tetragonal Pt4IrCoMn2 (P4/mmm, no. 123) (superlattice, 1/1 stacking) was studied in DFT-PBEsol, where its bulk modulus K equals 243 GPa.